SrPt2Sb2 (P4/nmm): calculated and measured properties

Lattice constant a: measured: 4.603 Å (CaBe2Ge2 type) | calculated: r2SCAN meta-GGA 4.72 Å
Lattice constant c: measured: 10.565 Å (CaBe2Ge2 type, earlier literature report of tetragonal cell) | calculated: r2SCAN meta-GGA 10.51 Å